DFT results

Q: What does LDA give for Mo3WO8 (No. 221) (remark: doubtful: it includes the strain energy of another functional's geometry)?
A: The energy relative to the composition-weighted average of MoO2 and WO2 in their Fm-3m forms is -10.39 meV atom⁻¹.